Computed values

Formula; Symmetry; System; Theory; Result
ordered Al0.5Ga0.5N; No. 156; -0.5% uniaxial strain along [1-100]; optB86b-vdW; "hole eff. mass (directional harmonic avg.) 0.640 m0; E_strain 0.273 meV atom⁻¹; σ_uniaxial (tensile > 0) -1.510 GPa"
wurtzite BN; -; +1.6% biaxial strain in the (11-20) plane, other dimensions held; GLLB-SC; hole eff. mass (directional harmonic avg.) 0.834 m0
Cs2SnCdI6; P4/m; +1.5% biaxial strain in the (100) plane; DFT-PBEsol; hole eff. mass (directional harmonic avg.) 0.336 m0
Ba2NF; No. 164; +1.5% biaxial strain in the (0001) plane; PW91; hole eff. mass (directional harmonic avg.) 2.554 m0